TiPdSi$_{2}$ (P2$_{1}$/m) was studied in PET-OMAD-S (machine-learned potential) (remark: doubtful: it relaxed to a cell whose proportions differ from the given one's by over 8%; without LO-TO splitting), where its highest zone-center phonon frequency equals 432 cm⁻¹.

Y2SSe2 (P-6m2) was studied in PBE (remark: without LO-TO splitting), where its highest zone-center phonon frequency equals 364 cm⁻¹.

HfTaSi (Pnma) was studied in PET-MAD-S 1.6 (machine-learned potential) (remark: without LO-TO splitting), where its highest zone-center phonon frequency equals 386 cm⁻¹.

Zn3SSeTe (Cm, No. 8) was studied in Stillinger-Weber (force field) (remark: without LO-TO splitting), where its highest zone-center phonon frequency equals 428 cm⁻¹.